Crystal	Symmetry	Method	Result
tetragonal Ba3Lu2O7	I4/mmm	MACE-MPA-0 (machine-learned potential)	elastic constant C44 31.44 GPa; Poisson's ratio (Hill average) 0.294; longitudinal speed of sound in a polycrystal 4.484 km/s; transverse speed of sound in a polycrystal 2.420 km/s; elastic Debye temperature 310.7 K
tetragonal Ba2NbSnO6	P4/mmm	MACE-MPA-0 (machine-learned potential)	elastic constant C44 70.06 GPa; Poisson's ratio (Hill average) 0.221; longitudinal speed of sound in a polycrystal 5.635 km/s; transverse speed of sound in a polycrystal 3.374 km/s; elastic Debye temperature 453.0 K
trigonal LaYCu2Ga2	P-3m1	PET-MAD-S 1.6 (machine-learned potential)	elastic constant C44 26.18 GPa; Poisson's ratio (Hill average) 0.318; longitudinal speed of sound in a polycrystal 4.005 km/s; transverse speed of sound in a polycrystal 2.068 km/s; elastic Debye temperature 251.1 K
KLiZnTe2	I-4m2	PET-OMat-S (machine-learned potential)	elastic constant C44 4.01 GPa; Poisson's ratio (Hill average) 0.318; longitudinal speed of sound in a polycrystal 2.736 km/s; transverse speed of sound in a polycrystal 1.415 km/s; elastic Debye temperature 152.7 K
tetragonal Hg2SiTe4	I-42m	PET-MAD-S 1.6 (machine-learned potential)	elastic constant C44 19.54 GPa; Poisson's ratio (Hill average) 0.298; longitudinal speed of sound in a polycrystal 2.509 km/s; transverse speed of sound in a polycrystal 1.347 km/s; elastic Debye temperature 137.2 K
trigonal Mg2In2Se5	P-3m1	PET-MAD-S 1.6+D3(BJ) (machine-learned potential)	elastic constant C44 12.02 GPa; Poisson's ratio (Hill average) 0.305
rhombohedral CsBa2O6I	R3	DFT (PBEsol)	elastic constant C44 15.11 GPa; highest zone-centre vibration of the computed cell 664.0 cm⁻¹; Poisson's ratio (Hill average) 0.319; longitudinal speed of sound in a polycrystal 3.611 km/s; transverse speed of sound in a polycrystal 1.862 km/s; elastic Debye temperature 229.0 K
K4BeBi2	R-3m	DFT (PBEsol)	elastic constant C44 2.29 GPa; highest zone-centre vibration of the computed cell 659.4 cm⁻¹; Poisson's ratio (Hill average) 0.335; longitudinal speed of sound in a polycrystal 2.397 km/s; transverse speed of sound in a polycrystal 1.195 km/s; elastic Debye temperature 115.5 K
ZrV2N	P4/nmm	SevenNet-l3i5 (machine-learned potential)	elastic constant C44 32.49 GPa; Poisson's ratio (Hill average) 0.341; longitudinal speed of sound in a polycrystal 6.446 km/s; transverse speed of sound in a polycrystal 3.167 km/s; elastic Debye temperature 444.5 K
rhombohedral NaBiSe2	R3m	PET-OMAD-S (machine-learned potential)	elastic constant C44 9.30 GPa; Poisson's ratio (Hill average) 0.309; longitudinal speed of sound in a polycrystal 2.999 km/s; transverse speed of sound in a polycrystal 1.576 km/s; elastic Debye temperature 175.0 K
rhombohedral HgInSbSe	R3m	DFT (PBEsol)	elastic constant C44 15.90 GPa; Poisson's ratio (Hill average) 0.327; longitudinal speed of sound in a polycrystal 3.169 km/s; transverse speed of sound in a polycrystal 1.607 km/s; elastic Debye temperature 168.9 K
MgBe3Se4	P63mc	PET-OMat-S+D3(BJ) (machine-learned potential)	elastic constant C44 28.41 GPa; highest zone-centre vibration of the computed cell 542.4 cm⁻¹; energy of mixing from MgSe and BeSe in the P63mc structure 55.74 meV/atom; Poisson's ratio (Hill average) 0.298; longitudinal speed of sound in a polycrystal 5.279 km/s; transverse speed of sound in a polycrystal 2.831 km/s
trigonal Cs3NaW2O8	P-3m1	PET-OMAD-S (machine-learned potential)	elastic constant C44 8.46 GPa; highest zone-centre vibration of the computed cell 920.0 cm⁻¹; Poisson's ratio (Hill average) 0.292; longitudinal speed of sound in a polycrystal 2.743 km/s; transverse speed of sound in a polycrystal 1.487 km/s; elastic Debye temperature 181.2 K
Ti6InGa	P-6m2	MACE-MPA-0 (machine-learned potential)	elastic constant C44 51.65 GPa; Poisson's ratio (Hill average) 0.417; longitudinal speed of sound in a polycrystal 5.099 km/s; transverse speed of sound in a polycrystal 1.926 km/s; elastic Debye temperature 251.7 K
rhombohedral Hg3S2Te	R3m	Stillinger-Weber (force field)	elastic constant C44 17.67 GPa; Poisson's ratio (Hill average) 0.357; longitudinal speed of sound in a polycrystal 3.154 km/s; transverse speed of sound in a polycrystal 1.486 km/s; elastic Debye temperature 164.8 K
tetragonal BaGa3Al	I4mm	PET-OMAD-S (machine-learned potential)	elastic constant C44 36.36 GPa; Poisson's ratio (Hill average) 0.267; longitudinal speed of sound in a polycrystal 3.933 km/s; transverse speed of sound in a polycrystal 2.217 km/s; elastic Debye temperature 261.9 K